Calculated properties

crystal; space group; case; theory; remark; segregation energy (on the site nearest the fault plane, negative if bound) [eV]
Ag; Fm3̄m; Ca substituting for Ag at the (111) coherent twin boundary; PBEsol on rescaled r2SCAN geometries (VASP); not checked against measurements; -0.019